DFT results

With HSE06 on r2SCAN geometries, we obtain for a Ga atom (bonded to 4 O; 3.20 Å from the defect) at interstitial H (charge -1; as H on metal; nearest metals Ga at 1.6 Å, Zn at 3.0 Å, In at 3.0 Å, Zn at 3.1 Å and Ga at 3.2 Å) in a-InGaZnO4 cooled at a rate of 270 × 10¹² K/s (remark: such values missed their lab check; a learned potential made the glass; usually not the lowest form at this charge; includes a lasting rearrangement of the glass) a ⁷¹Ga quadrupolar coupling constant C_Q of -20.8 MHz.